Y5Si3 (space group P63/mcm), K substituting for Y (15-fold site), 1 in 20 by PBEsol => DOS within ~0.4 eV of EF 0.681 states/eV per atom